DFT results

Ti<sub>2</sub>PdZn(100) surface [No. 139], 3.8 Å thick
functional: mBEEF
calculated energy gap: 0.00 eV

ordered AlP<sub>0.4</sub>As<sub>0.2</sub>Sb<sub>0.4</sub> [No. 44]
functional: PBEsol
volume per atom: 24.1 Å³ per atom

In<sub>3</sub>Ga<sub>2</sub>Al<sub>2</sub>As<sub>7</sub> [No. 119], neutral vacancy on the aluminum sublattice, pure-element reservoirs, 28-atom supercell
functional: vdW-DF-cx
remark: doubtful: it includes the strain energy of another functional's geometry
E<sub>form</sub>: 3.34 eV

A15 Nb<sub>3</sub>Si [No. 223], bismuth substitutional on silicon, substituted fraction x = 1/16
functional: r2SCAN+SOC
electronic density of states near the Fermi level (within about 0.4 eV): 0.972 states/eV per atom

MgCdZn2O4 [I-4], neutral Mg vacancy, 32-atom cell
functional: r²SCAN
total spin magnetic moment of the cell: 2 μB
maximum site-projected spin moment: 0.404 μB

ZrSHBr [No. 160]
functional: SevenNet-l3i5+D3(BJ) (machine-learned potential)
volume per atom: 18.4 Å³ per atom

rock-salt aluminum monophosphide [No. 225]
functional: LDA
remark: doubtful
electronic density of states near the Fermi level (within about 0.4 eV): 0.315 states/eV per atom

TiNb(110) surface [No. 139], 8.2 Å thick
functional: r2SCAN+SOC
electronic density of states near the Fermi level (within about 0.2 eV): 1.307 states/eV per atom

L12 NbRu3 [Pm-3m]
functional: LDA
electronic density of states near the Fermi level (within about 0.4 eV): 1.091 states/eV per atom

ordered YSc<sub>1.5</sub>In<sub>1.5</sub>N<sub>4</sub> [No. 35], neutral vacancy on the nitrogen sublattice (next to 1 In, 3 Sc and 2 Y), pure-element reservoirs, 32-atom supercell
functional: PBEsol
E<sub>form</sub>: 3.22 eV

ordered Sc<sub>2</sub>Te<sub>2.5</sub>Se<sub>0.5</sub> [No. 5]
functional: PBEsol
heat of formation: -1.25 eV/atom

ordered Hf<sub>0.5</sub>Ti<sub>0.5</sub>S<sub>2</sub>(100) surface [No. 4], 11.6 Å thick
functional: r²SCAN
electron affinity (EA): 5.56 eV

Ga<sub>5</sub>Ge [No. 65]
functional: LDA
electronic density of states near the Fermi level (within about 0.2 eV): 0.361 states/eV per atom

stannite-type copper cadmium tin selenide, gold substitutional on copper, substituted fraction x = 1/10
functional: PBEsol
calculated gap between the highest occupied and lowest unoccupied levels: 0.000 eV

LaNiAgSi2 [P4/nmm], neutral Ni vacancy, 30-atom cell, from the pure elements
functional: HSE06
remark: doubtful: it includes the strain energy of another functional's geometry
E<sub>form</sub>: 2.56 eV

GaAl4B3N8 [Cm]
functional: r²SCAN
lattice parameter a: 10.75 Å
length of lattice vector b: 2.908 Å
c lattice constant: 10.16 Å

La5Si2O12 [C2/m]
functional: HSE06
volume per atom: 14.3 Å³ per atom

chalcopyrite silver thioaluminate, scandium substitutional on aluminum, with 6.25% scandium
functional: HSE06
lattice parameter a: 5.746 Å
c lattice constant: 10.46 Å
average bond length at the dopant site (4 nearest neighbors): 2.429 Å
atomic volume change ΔΩ/Ω<sub>0</sub>: 0.880 %

Rh<sub>2</sub>Ge, (100) thin film, about 11 Å thick, with gold in place of the outermost rhodium
functional: PBEsol
nearest-neighbor distance averaged over all atoms: 2.481 Å
vertical distance between the top and bottom atoms: 10.32 Å
substituent–host NN distance in the slab: 2.615 Å

Ti<sub>2</sub>CrRh(110) surface [No. 123], 6.4 Å thick
functional: r²SCAN
magnetic moment: 0.55 μB per atom

TlCdBr<sub>3</sub> [No. 62]
functional: HSE06
calculated minimum vertical band gap: 3.650 eV

triple perovskite barium cobalt tantalate, neutral cobalt-on-tantalum antisite, pure-element reservoirs, 30-atom supercell
functional: PBEsol
E<sub>form</sub>: 7.78 eV

Hf<sub>2</sub>CuIn(100) surface [No. 139], 11.0 Å thick
functional: HSE06
remark: doubtful: it includes the strain energy of another functional's geometry
surface energy σ: 1.72 J/m²

ScAgSnS<sub>3</sub>(010) surface [No. 63], 13.7 Å thick
functional: GAM
ionization potential: 5.10 eV